{"compound": "zinc-blende GaAs", "space_group": "F-43m", "system": "Te on As's site, with the pure elements as reservoirs", "method": "DFT-HSE06", "remark": "not checked against measurements", "defect formation energy at mid-gap [eV]": 0.39, "ground-state defect charge for E_F − E_V = E_g/2 [e]": 1, "E_form at the VBM (q = +1) [eV]": -0.29}
{"compound": "SiO2(101) surface (α-cristobalite) bearing 4.9 OH/nm² as single silanols", "system": "reaction O-SiMe3* + O3 → O-SiMe2(OOOMe)* (oxidant's insertion; following O-H* + SiMe3(NMe2) → O-SiMe3* + HNMe2; the grafted Si is bonded to one O of the surface), 1.63 nm² supercell", "method": "r²SCAN+rVV10", "d(Si–O) at the TS (bond formed) [Å]": 1.88, "d(C–O) at the TS (bond formed) [Å]": 3.03, "transition-state interatomic distance of the Si–C bond broken in the reaction [Å]": 2.14, "lower bound on the imaginary frequency of the transition state [cm-1]": 186}
{"compound": "added Zn atom in a-Al2SiO5", "system": "net charge 0, mean of per-cell minimum-energy sites", "method": "DFT-r2SCAN", "remark": "not checked against measurements; a learned potential made the glass", "formation energy with μ_Zn = E(bulk Zn) [eV]": 1.66, "solution energy referenced to the isolated Zn atom [eV]": 0.18}
{"compound": "the gas-phase reaction Hf(NEtMe)(OMe)3 → HfH(OMe)3 + MeN=CHMe", "method": "PBE0-D3(BJ)", "magnitude of the imaginary vibrational frequency at the first-order saddle point [cm-1]": 201, "C-H distance of the breaking bond at the TS [Å]": 1.943, "Hf-N distance of the breaking bond at the TS [Å]": 2.389, "interatomic distance between hafnium and hydrogen in the transition state, for the bond that forms [Å]": 1.931}
{"compound": "TiO2:Ce (rutile, 3 Ce_Ti in 8 f.u.)", "system": "one quasi-random cell, stress-free, space group C2, the ideal rutile cell's axes a ≤ b, single domain at 0 K and fixed strain", "method": "DFT (LDA)", "remark": "the same calculation in r2SCAN+rVV10 missed its lab check; the cell is polar, so this may be a frozen ferroelectric's response; undoped rutile TiO2 comes out much too soft", "mean static relative permittivity": 43.5, "static ε_r (E ∥ a)": 40.4, "static relative permittivity along the b axis": 40.4, "total (ionic + electronic) dielectric constant in the c direction": 49.6}
{"compound": "Sc3P2", "space_group": "Pnma", "system": "after r2SCAN structural relaxation, unit cell with b < a < c", "method": "HSE06 + Boltzmann transport with a constant relaxation time", "remark": "the same calculation in r2SCAN missed its lab check on Hall coefficients for a constant mean free path; the mean Hall coefficient's sign depends on the scattering that is assumed; so anisotropic that a polycrystal's value can lie far from the mean", "normal Hall coefficient at 295 K (low field along a, negative for n-type conduction) [×10⁻¹⁰ m³/C]": -0.732, "initial slope dρ_H/dB of the ordinary Hall resistivity for B ∥ b at 295 K (negative if electron-like) [×10⁻¹⁰ m³/C]": 6.17, "weak-field ordinary Hall constant at 295 K for a c-axis field (positive if hole-like) [×10⁻¹⁰ m³/C]": -0.507, "ordinary R_H at 295 K (low-field limit, directional average, negative if electron-like) [×10⁻¹⁰ m³/C]": 1.64}
{"compound": "K_W in a-W2N", "system": "mean value over the sites sampled", "method": "DFT-r2SCAN", "remark": "a learned potential made the glass", "Bader charge on the K atom [e]": 0.50, "volume assigned to potassium by Bader partitioning of the charge density [Å3]": 12.8, "magnetic moment on K [Bohr magnetons]": 0.0, "distance from K to its nearest neighbor [Å]": 2.44}
{"compound": "CCHCHCHCH ring adsorbed on Ni/Si-terminated NiSi(111)", "method": "rev-vdW-DF2", "minimum adsorbate–surface C–Si distance [Å]": 1.90, "minimum adsorbate–surface C–Ni distance [Å]": 2.16, "longest C–C bond in the adsorbed species [Å]": 1.52, "length of the longest C-H bond within the adsorbed species [Å]": 1.10}
{"compound": "diamond-cubic germanium", "space_group": "Fd-3m", "system": "C–vacancy pair, spin state with total moment 1 μB for defect charge -1 and 2 μB for defect charge -2", "method": "DD-r²SCAN", "remark": "the spin is unsure; depends on the cell's size", "(-2/-1) level relative to the valence band maximum [eV]": 0.37, "(-2/-1) level's depth below the conduction band minimum [eV]": 0.34}
{"compound": "amorphous InGaZnO4", "system": "O atom (bonded to 1 In, 1 Ga and 2 Zn; 3.17 Å from the defect) at interstitial H (charge -1; as a hydroxyl; nearest metals Zn at 2.4 Å, In at 2.6 Å, In at 2.6 Å, Zn at 2.8 Å and In at 3.2 Å)", "method": "LAK on r²SCAN geometries", "remark": "such values missed their lab check; a learned potential made the glass; it may ionize in a larger cell; metals trap two of the electrons, and in HSE06 such forms are almost never as stable as charge +1; includes a lasting rearrangement of the glass", "¹⁷O C_Q [MHz]": -1.15}
{"compound": "surface reaction SiH2* → SiH* + H* on the Ni-terminated δ-Ni2Si(100) surface (axes b < a < c)", "method": "r²SCAN+rVV10//rev-vdW-DF2", "remark": "not checked against measurements", "ΔE of reaction with adsorbates at infinite separation [eV]": 0.02}
{"compound": "an interstitial O2 molecule in amorphous In-Ga-Zn oxide (In:Ga:Zn = 1:1:2)", "system": "at a site beside a void where it rests at charge 0 as a triplet O2 molecule, with O bonded to no metal, and O bonded to no metal, Fermi level at the conduction band minimum, against O2 gas", "method": "DD-PBE0", "remark": "a learned potential made the glass; not checked against measurements, and a related check on crystals missed; without dispersion; one site in one model", "formation energy in charge state 0 [eV]": 0.45, "formation energy in charge state -1 [eV]": -0.26, "formation energy in charge state -2 [eV]": -1.08}
{"compound": "gas-phase reaction Hf(OMe)3(OiPr) → Hf(OMe)3 + OiPr", "method": "a collision-limit estimate on ωB97M-V//PBE0-D3(BJ)", "remark": "not checked against measurements", "upper-limit estimate of log10(k_∞ / s⁻¹) at T = 200 °C": -33.6, "upper-limit estimate of log10(k_∞ / s⁻¹) at T = 300 °C": -24.0, "upper-limit estimate of log10(k_∞ / s⁻¹) at T = 400 °C": -17.2}
{"compound": "B2 osmium monosilicide", "system": "(110) surface orientation, in-plane transport direction orthogonal to [001], no grain boundaries, purely diffuse surface scattering", "method": "r²SCAN + a Boltzmann size-effect model", "remark": "not checked against measurements; its bulk resistivity comes from a calculation that missed its lab check", "thin-film resistivity at 295 K and 5 nm thickness [micro-ohm cm]": 23.7, "thin-film resistivity at 295 K and 10 nm thickness [micro-ohm cm]": 15.3, "thin-film resistivity at 295 K and 20 nm thickness [micro-ohm cm]": 10.4}
{"compound": "bare MgO (100) substrate", "system": "Cl atom (bonded to Mo) of intact adsorbed MoO2Cl2, areal coverage of 0.71 per square nanometer", "method": "r²SCAN ΔSCF on r²SCAN+rVV10 geometries", "remark": "not checked against measurements; a bond of the surface opens; less sure, as electrons probably drifted into a level that the hole pulls down", "chemical shift ΔE_b of the chlorine 2p3/2 binding energy relative to chlorine bonded to molybdenum in MoO2Cl2 vapour [eV]": -3.37, "final-state relaxation contribution to the Cl 2p3/2 chemical shift from chlorine bonded to molybdenum in the free MoO2Cl2 molecule [eV]": -1.20}
{"compound": "amorphous Al2O3 with 7.2 OH per nm²", "system": "H2 adsorbed on a full inhibitor layer of bis(dimethylamino)dimethylsilane (bound by SiMe2(NMe2)2 + H* → SiC4H12N* + C2H7N; 1.8 per nm²), 1.11 nm² cell", "method": "r²SCAN+rVV10", "remark": "this method missed its lab check on layers' densities and losses; one patch of a glass that a learned potential made; the slab has a lower form", "adsorption energy of the intact molecule, negative when bound [eV]": -0.11}
{"compound": "gaseous Cl", "system": "name: chlorine atom", "method": "ωB97M-V//ωB97X-D3(BJ)", "remark": "not checked against measurements", "EA_ad [eV]": 3.59}
{"compound": "H-loss channel forming CHFCl⁻ in DEA to gaseous CH2FCl", "method": "ωB97M-V//ωB97X-D3(BJ)", "remark": "not checked against measurements", "thermodynamic threshold (T = 0 K) [eV]": 3.03}
{"compound": "gas-phase reaction Rh(dmap)3 + NH3 → Rh(NH2)(dmap)2 + Hdmap", "system": "dmap: 1-dimethylamino-2-propoxo", "method": "transition-state theory on PBE0-D3(BJ)", "remark": "not checked against measurements; the saddle lies below the separated products; the reactants first form a complex; the barrier from the reactants' complex may be much higher", "log10 of the effective first-order rate constant in s⁻¹ for 100 Pa of coreactant at 200 °C": 4.2, "log10 of the effective first-order rate constant in s⁻¹ for 100 Pa of coreactant at 300 °C": 3.9, "log10 of the effective first-order rate constant in s⁻¹ for 100 Pa of coreactant at 400 °C": 3.7}
{"compound": "titanium nitride", "space_group": "Fm-3m", "system": "He in an interstitial position, at 1 bar He, assuming no compound formation", "method": "r²SCAN+rVV10 on rescaled r²SCAN geometries", "remark": "not checked against measurements", "log10 of the helium solubility (atoms per host atom) at 100 °C": -75.9, "log10 of the helium solubility (atoms per host atom) at 400 °C": -45.0, "log10 of the helium solubility (atoms per host atom) at 800 °C": -30.8}
{"compound": "aqueous conversion of [Ga(C2H4NO2)(H2O)4]²⁺ (octahedral, singlet, ligand bound by 1 amine N and 1 carboxyl O) to [Ga(C2H5NO2)(OH)(H2O)3]²⁺ (octahedral, singlet, ligand bound by 1 amine N and 1 carboxyl O, protonated at carboxyl O)", "system": "balanced by liquid water; ligand, in any protonation state: glycinate", "method": "LC-ωPBE-D3(BJ)/SMD//B3LYP-D4 with no outer waters", "remark": "not checked against measurements", "standard Gibbs free energy change at 25 °C [kJ mol⁻¹]": 22.9}
{"compound": "reaction Cu(Me-amd)* → Cu(CH3NC(CH3)NCH2)* + H* on Cu(111)", "system": "Me-amd: N,N'-dimethylacetamidinate", "method": "harmonic transition-state theory on rev-vdW-DF2", "remark": "this method missed its lab check on barriers", "log10 of the forward rate coefficient in s⁻¹ at 200 °C": 4.5, "log10 of the forward rate coefficient in s⁻¹ at 300 °C": 6.0, "log10 of the forward rate coefficient in s⁻¹ at 400 °C": 7.2, "log10 of the site-normalized backward rate constant in s⁻¹ at unit coverages, 300 °C": 9.6, "log10 of the reaction probability per incident gas molecule at 300 °C": 0.0}
{"compound": "OH adsorbed on O-precovered Mo(110) with 10.7 O atoms per nm²", "system": "supercell area of 1.12 nm²", "method": "r²SCAN+rVV10//rev-vdW-DF2", "remark": "the same calculation in rev-vdW-DF2 missed its lab check on clean surfaces; the layer has a lower arrangement that the search missed", "formation energy relative to H2O(g) and H2(g) [eV]": -1.46, "ΔΔE_ads vs. clean surface (positive = weaker binding) [eV]": 0.10}
{"compound": "Cl⁻ + CrCl⁺ ion-pair channel of gas-phase CrCl2 under electron impact", "method": "CCSD(T)//ωB97X-D3(BJ)", "remark": "not checked against measurements", "thermodynamic threshold (T = 0 K) [eV]": 8.60}
{"compound": "isolated P⁰–Ar⁰ atom pair", "system": "pair energy minus the sum of the isolated-atom energies, lowest state found", "method": "scalar-relativistic Hartree-Fock", "remark": "not checked against measurements", "interaction energy at a separation of 0.45 Å [eV]": 909.0, "interaction energy at a separation of 0.5 Å [eV]": 678.9, "interaction energy at a separation of 0.6 Å [eV]": 409.0, "interaction energy at a separation of 0.7 Å [eV]": 267.7, "interaction energy at a separation of 0.8 Å [eV]": 184.5, "interaction energy at a separation of 0.9 Å [eV]": 127.8}
{"compound": "amorphous SiOC (9 at.% C, no H, modeled as Si42C10O64)", "system": "reaction Si-O + HF → Si-F + H-O of one molecule with one Si-O bond, single site chosen for a low-energy transition state: bond length 1.7 Å, Si under attack with 3 O and 1 C neighbors, departing O with 2 Si neighbors and a bond angle of 125°", "method": "r²SCAN+rVV10", "remark": "this method missed its lab check on reaction energies; the glass is a bond-switching model", "product-state energy with the free molecule plus empty glass as the zero of energy (negative = more stable) [eV]": -1.87}
{"compound": "[Cu(C3H4N2)(H2O)2]⁺ = [Cu(C3H4N2)(OH)] + H2O + H⁺ (aqueous)", "system": "ligand, in any protonation state: imidazole", "method": "ωB97M-V/C-PCM//B3LYP-D4 with no outer waters and a literature proton hydration energy", "remark": "the same calculation in ωB97M-V/SMD missed its lab check", "−log K_a at 25 °C": 6.1}
{"compound": "C-type yttria", "system": "O monovacancy, charge +1, spin 1/2, about C1 symmetry, nucleus: Y with 5 O at 2.16 to 2.29 Å, 3.71 Å from the atom with the most spin", "method": "PBEsol on HSE06 geometries", "Voronoi atomic spin population ρ [electrons]": 0.123}
{"compound": "scandium trialuminide", "space_group": "Pm-3m", "system": "vacancy-mediated Nb diffusion, on the Al sublattice, in a pair with one Al vacancy", "method": "RPBE on r²SCAN geometries", "remark": "not checked against measurements; sensitive to the numerical settings; activation energies built on it missed their lab check", "migration barrier in all three dimensions [eV]": 1.30, "maximum saddle-point energy of the dopant-moving jumps, with the lowest dopant–vacancy pair as zero [eV]": 1.30}
{"compound": "wurtzite GaN co-doped with Ca (8.33% of cation sites) and Hf (8.33% of cation sites)", "system": "(0001) monodomain film, in-plane biaxial strain -2%, a single quasi-random Ga40Ca4Hf4N48 configuration", "method": "DFT-r2SCAN", "remark": "the same calculation in r2SCAN+rVV10 missed its lab check", "piezoelectric modulus d33,f of a laterally clamped film along the surface normal [pm/V]": 2.03}
{"compound": "NHNH/Ni(111) adsorption system", "method": "RPBE//rev-vdW-DF2", "remark": "the same calculation in rev-vdW-DF2 missed its lab check", "binding energy to the surface (negative if bound) [eV]": -0.97, "formation energy relative to NH3(g) and H2(g) [eV]": 2.28}
{"compound": "bare TiN(100) versus amorphous SiO2 with 4.1 OH per nm²", "system": "initial uptake of WCl5 after the inhibitor (dimethylamino)trimethylsilane (100 Pa; a layer with a one-molecule gap in each cell wherever it stays), precursor at 10 Pa", "method": "transition-state theory on r²SCAN+rVV10 (no better than guessing on published processes)", "remark": "this method missed its lab check on sticking probabilities; first steps on ideal surfaces, not a film's selectivity; one patch of a glass that a learned potential made; the slab has a lower form; this approach missed its lab check on selectivity", "lg of the uptake rate on TiN(100) relative to that on SiO2, at 250 °C": 2.9}